Calculated properties

compound, symmetry, system, method, result
ZrVSb, I4/mmm, -, PET-MAD-S 1.6 (machine-learned potential), average volume per atom 19.5 Å³ per atom
CaCuPtSi2, "I-4m2, #119", under biaxial strain of -1.2% in the (001) plane, HSE06, calculated band gap Eg 0.00 eV